DFT results

We ran r2SCAN, for the best-conducting or the mean polarisation on K3Ta12O31 (space group Pm) and found that its ħω at interband Im ε = 1 (best-conducting or mean polarization) is 3.62 eV and its energy of the first plasmon for the polarisation of highest conductivity or averaged over polarisations is 0.87 eV.

When Y2ZrN3 (space group P-3m1) is calculated with r2SCAN, for the best-conducting or the mean polarisation, the ħω at interband Im ε = 1 (best-conducting or mean polarization) is 0.37 eV and the energy of the first plasmon for the polarisation of highest conductivity or averaged over polarisations is 1.95 eV.

When MoSi2-type FeAl2 (space group I4/mmm) is calculated with r2SCAN, for the best-conducting or the mean polarisation, the ħω at interband Im ε = 1 (best-conducting or mean polarization) is 0.74 eV.

We ran r2SCAN+rVV10, for the best-conducting or the mean polarisation on In3Se4 (space group R-3m) and found that its ħω at interband Im ε = 1 (best-conducting or mean polarization) is 1.10 eV.

We ran r2SCAN, for the best-conducting or the mean polarisation on Sc3Te4 (space group R3m) and found that its ħω at interband Im ε = 1 (best-conducting or mean polarization) is 0.45 eV.

When anti-NiAs-type NbN is calculated with r2SCAN, for the best-conducting or the mean polarisation, the ħω at interband Im ε = 1 (best-conducting or mean polarization) is 0.59 eV.

We ran r2SCAN, for the best-conducting or the mean polarisation on TbAu2Si2 (space group I4/mmm) and found that its ħω at interband Im ε = 1 (best-conducting or mean polarization) is 0.30 eV.

We ran r2SCAN+rVV10, for the best-conducting or the mean polarisation on In3Se2 (space group R-3m) and found that its ħω at interband Im ε = 1 (best-conducting or mean polarization) is 0.36 eV.

We ran r2SCAN, for the best-conducting or the mean polarisation on LiYB12 (space group Fm-3m) and found that its ħω at interband Im ε = 1 (best-conducting or mean polarization) is 2.22 eV and its energy of the first plasmon for the polarisation of highest conductivity or averaged over polarisations is 0.52 eV.

When Ti3Se2S4 (space group C2/m) is calculated with r2SCAN+D4, for the best-conducting or the mean polarisation, the ħω at interband Im ε = 1 (best-conducting or mean polarization) is 0.41 eV.

We ran r2SCAN, for the best-conducting or the mean polarisation on Ag3O (space group P-31m) and found that its ħω at interband Im ε = 1 (best-conducting or mean polarization) is 0.34 eV.

We ran r2SCAN, for the best-conducting or the mean polarisation on Heusler Cu2ZrAl (space group Fm-3m) and found that its ħω at interband Im ε = 1 (best-conducting or mean polarization) is 0.58 eV.